Calculated properties

Within DFT (PBEsol), layer-ordered wurtzite AlN with all dopants in every second basal plane (Mg on 25% and Zr on 25% of all cation sites) (unstrained Al24Mg12Zr12N48 supercell) (remark: not checked against measurements) is found to have a unit-cell edge length a of 3.307 angstrom and a lattice constant c of 5.149 angstrom.
Within r2SCAN+rVV10//rev-vdW-DF2, the reaction Al(C2H5)(dmap)* → Al(dmap)* + C2H5* on Al/Cu-terminated θ-CuAl2(101) (dmap: 1-dimethylamino-2-propoxide) (remark: this method puts whole depositions too far uphill) is found to have a reaction energy for separately adsorbed reactants and products of 0.08 eV.
Within rev-vdW-DF2, CoCl2 adsorbed on Si-terminated CoSi2(111) precovered with 3.6 N(CH3)2 per nm² (1.12 nm² cell) (remark: this method missed its lab check on clean surfaces) is found to have a binding energy to the surface (negative if bound) of -3.43 eV and a change in adsorption energy relative to the clean surface (positive = weaker binding) of 0.13 eV.
Within r2SCAN meta-GGA, an O atom (bonded to 1 Ga and 3 Zn; 2.82 Å from the defect) at an O vacancy holding two H (charge 0; as two H on metals; the missing O was bonded to 2 Ga and 1 Zn; nearest metals Ga at 1.8 Å, Zn at 2.0 Å, Zn at 3.0 Å, Zn at 3.1 Å and Ga at 3.2 Å) in amorphous Ga-Zn oxide (Ga:Zn = 1:1) (remark: not checked against measurements; a learned potential made the glass; includes a lasting rearrangement of the glass; with the core hole its sign may differ) is found to have an O 1s BE shift (initial state only) vs. mean O BE of the defect-free film of 0.10 eV and an initial-state O 1s core-level shift (CLS) from the same atom's binding energy in the pristine structure of 0.39 eV.
Ag(i) in cubic Dy2O3 (dysprosia) (No. 206) was studied in r2SCAN meta-GGA (remark: the guest may have taken a host atom's site), where its distance between Ag and its nearest neighbor O in the -1 charge state equals 2.25 angstrom.
A free-standing 2.4 nm thick (0001) film of TaSi2 (P6222) (11 atomic layers) was studied in r2SCAN meta-GGA (remark: not checked against measurements), where its E − E_bulk per atom at 0 K equals 0.187 eV atom⁻¹ and its excess energy normalized by the nominal surface area at 0 K equals 2.49 J m⁻².
the gas-phase dissociative ionization e⁻ + P(OEt)3 → P(OEt)2⁺ + OEt + 2 e⁻ was studied in CCSD(T)//ωB97X-D3(BJ) (remark: not checked against measurements; a structure keeps a stray imaginary mode), where its thermochemical threshold E_th(0 K) equals 10.24 eV.
Within r2SCAN+rVV10, the reaction N(surface) + 3 HBr(g) → 3 Br(surface) + NH3(g) on rearranged form of bare β-Si3N4(0001), after replacing 1.3 N per nm² by 3 Br each (1.50 nm² cell) (remark: not checked against measurements; a rebuilt layer, which a real surface needn't reach; its edge-sharing tetrahedra may be unusually reactive) is found to have a cumulative average reaction energy up to this coverage, starting from zero of -7.18 eV and an average ΔE of reaction over the coverage range from 0.7 per nm² to the present coverage of -7.90 eV.
Within DD-r2SCAN, Cr(La) in A-type lanthana (μ_tot(q = -2) = 5 μB, μ_tot(q = -3) = 4 μB) (remark: one charge is never the lowest (negative U); the spin is unsure; it has rearranged away from the named sites; from an extrapolated curve; such values missed their lab check) is found to have an E(q = -3, R_eq of q = -2) − E(q = -3, R_eq of q = -3) of 1.02 eV and a Huang–Rhys factor for lattice relaxation after the charge-state change -2 → -3, evaluated in charge state -3 of 57.
Within HISS, interstitial H near the Si3N4/Si(111) interface (0.3 Å into Si, measured from interface 1, 1 N bonds (q = +1), 1 Si bonds (q = -1)) (remark: one site in one model; its depth differs with its charge; the same calculation in HSE06 missed its lab check) is found to have an effective correlation energy U for defect charge q = 0 of -0.11 eV.
The Y(Hf)–H(i) center in ordered Hf0.5Zr0.5O2 (No. 7) (polar orthorhombic phase, Hf and Zr in alternate (001) planes, charge -2, atom: O with 2 Zr at 2.08 to 2.32 Å, 1 Hf at 2.18 Å, 1 Y at 2.23 Å and 2 O at 2.42 to 2.44 Å, 2.2 Å from the defect) was studied in r2SCAN ΔSCF (remark: such values missed their lab check), where its O 1s binding energy shift with respect to the corresponding site in the pristine bulk equals -0.45 eV, its O 1s binding energy minus its site-averaged value in the defect-free lattice equals -0.67 eV, its initial-state contribution to the O 1s core-level shift relative to the same site in the perfect crystal equals -0.40 eV and its final-state term of the O 1s CLS (referenced to the equivalent site in the defect-free bulk) equals -0.05 eV.
The recoil ejection of CuI from the surface of copper (111) (clean starting surface, added iodine coverage 6.1 nm⁻²) (kick along the outward normal to the group CuI as a whole with ligands that it shared with its neighbours, which has 9 Cu-Cu and 2 I-Cu bonds to the surface and whose Cu lies 2.22 Å below the highest atom, 0.66 nm² cell at 0 K) was studied in r2SCAN molecular dynamics (remark: not checked against measurements), where its est. post-escape outward K.E. of CuI (recoil energy 5.973 eV) equals 0.17 eV, its est. post-escape outward K.E. of CuI (recoil energy 6.237 eV) equals 0.63 eV and its est. post-escape outward K.E. of CuI (recoil energy 6.796 eV) equals 1.48 eV.
HF2⁻-induced cleavage of the Sn-O bond in the Sn(OH)3-OSn(OH)2CH3 cluster model of a tin-oxo resist, in aqueous solution (1 M etchant, 3 more waters treated explicitly, bond from the metal to the incoming group forms first) was studied in B3LYP-D4/C-PCM (remark: this method missed its lab check; the metal has fewer neighbors than in many solids, so may react far more easily than its film; the metal may hold too few waters; ωB97M-V's barriers on metals are below measured ones; forms with a further bridge, which can be much lower, were left out), where its increase in Gibbs energy at 25 °C across the pair of points setting the barrier in ωB97M-V equals 47.9 kJ mol⁻¹.
Within r2SCAN meta-GGA, interstitial O near the interface of orthorhombic HfO2(100) on amorphous SiO2 (1.2 Å into the amorphous SiO2 from interface 1, bonded to 2 O at charge +2, bonded to 1 Hf + 1 Si at charge -2) (remark: one site in one model; a metastable level in HSE06; the same calculation in HSE06 missed its lab check) is found to have an ε(0/-1) above the valence band of orthorhombic-phase HfO2 of 1.83 eV.
Within r2SCAN ΔSCF on r2SCAN+rVV10 geometries, an F atom (in F4P; bonded to P; F-P 1.60 Å; one of 2 alike) of reacted PF5 (split into F4HOP (with OH from the slab, with no bond to the surface) and F (on Si)) on hydroxylated α-cristobalite SiO2(101) (single silanols, 4.9 OH/nm²) (areal coverage of 0.61 per square nanometer) (remark: not checked against measurements; other products may be lower) is found to have a F 1s chemical shift referenced to gas-phase PF5, mean of 5 F bonded to P of -2.22 eV, an initial-state effect on the fluorine 1s binding-energy shift with respect to F bound to P in gas-phase PF5, an average over 5 such atoms of -1.48 eV and a final-state component of the F 1s core-level shift (CLS) vs. F bonded to P in gas-phase PF5, mean of 5 such atoms of -0.74 eV.
Within r2SCAN meta-GGA, Rh diffusion by exchange with a vacancy in cubic ZrC (zirconium carbide) (No. 225) (on the C sublattice, in a pair with one C vacancy) (remark: this method missed its lab check) is found to have a diffusion activation energy at constant vacancy concentration of 2.48 eV.
The reaction NH3(g) + CH3* → NH2* + CH4(g) (exchange with a surface group; the molecule's H atom bonds to the surface group's C atom, and the rest of the molecule stays on the surface) at a surface Ga atom on GaN(10-10), clean except for one Si in the nearest like top site not bonded to the site (co-adsorbed H on an adjacent N, slab supercell with 1.32 nm² surface area per side) was studied in transition-state theory on HSE06-D3(BJ)//r2SCAN+rVV10 (remark: not checked against measurements; a barrierless path may exist; its electronic state is in doubt), where its base-10 logarithm of the per-site rate (s⁻¹, per free site) of barrier crossing from the gas at 1 Torr and 1100 °C equals 4.6, its log10 of the rate coefficient in s⁻¹ for crossing the barrier out of the adsorbed state at 700 °C equals 7.9, its log10 of the rate coefficient in s⁻¹ for crossing the barrier out of the adsorbed state at 900 °C equals 8.8 and its log10 of the rate coefficient in s⁻¹ for crossing the barrier out of the adsorbed state at 1100 °C equals 9.5.
Within LDA on r2SCAN+rVV10 geometries, a shorted capacitor of wurtzite Al0.67Sc0.33N (0001) on Pt(111) and under Nb-ended NbN(111) (8 cation planes thick, ordered alloy with zigzag chains of the rarer cation, fcc Pt and rock-salt NbN strained to fit the film, abrupt single-domain model) (remark: not checked against measurements; the top electrode is strained by up to 5.0%) is found to have a [E(P↑) − E(P↓)]/A of 2.19 J m⁻².
Within RPBE//rev-vdW-DF2, the reaction Al(N(CH3)2)(acac)* → Al(acac)* + N(CH3)2* on Al/Cu-terminated η2-CuAl(001) (axes b < c < a) (acac: acetylacetonate) (remark: the saddle has no imaginary mode on a rigid slab) is found to have a reaction barrier measured from the adsorbed reactant of 1.06 eV.
Within HSE06//r2SCAN+rVV10, a reconstructed hydroxylated tetragonal SrTiO3(001), SrO-terminated, with OH bridging two Sr and lattice OH, after adsorbing 1.7 HCl per nm² (surface area of 1.21 nm² per cell) (remark: a rebuilt layer, which a real surface needn't reach) is found to have a vacuum level offset between the modified and unmodified surfaces (modified minus unmodified), referenced to the bulk-like region of the slab of 0.99 eV.
Within harmonic transition-state theory on r2SCAN+rVV10//rev-vdW-DF2, Al(CH3)3F* → Al(CH3)3* + F* on Pt(111) (remark: the same calculation in rev-vdW-DF2 missed its lab check on barriers; a bond is so stretched that an adsorbate may be little more than its pieces; a lower minimum than the products' lies just after the saddle) is found to have a log10 of the site-normalized backward rate constant in s⁻¹ at unit coverages, 300 °C of 12.1.
an MFM capacitor at V = 0 (film: Pca21 ZrO2 (111), both electrodes: Ru (0001)) (6 cation planes thick, hcp Ru strained to fit the film, abrupt single-domain model, polarization counted from cubic fluorite, with 1/2 N added for each outermost cation at its top interface, at the top electrode) was studied in PBEsol with a finer k-mesh on r2SCAN+rVV10 geometries (remark: the same calculation in r2SCAN+rVV10 missed its lab check; includes any change in the interface's bonding), where its electron barrier change ΔΦ_n upon polarization switching (away from the electrode minus toward it) equals -0.13 eV.
an In dangling-bond defect (2 As + 2 O backbonds) at the Al2O3/InAs(001) interface with In termination (1.0 Å into the InAs from interface 1, the upper cation-terminated (001) face of InAs against Al2O3, total charge +1, reaction: In-H + H in a bond of the channel → bare In + H2) was studied in HISS (remark: one path at one site in one model; the bonds that change differ from those named; not checked against measurements), where its forward reaction barrier equals 0.82 eV, its reverse activation energy equals 1.73 eV and its energy of reaction (final minus initial state) equals -0.91 eV.
The reaction O(surface) + Cl2(g) → 2 Cl(surface) + 1/2 O2(g) on Cl-substituted α-MoO3(010) (initially bare, 5.4 O replaced per nm², 2 Cl per replaced O) (surface area of 1.29 nm² per cell) was studied in rev-vdW-DF2//r2SCAN+rVV10 (remark: not checked against measurements; a rebuilt layer, which a real surface needn't reach; the slab may be too thin), where its cumulative average reaction energy up to this coverage, starting from zero equals 0.50 eV.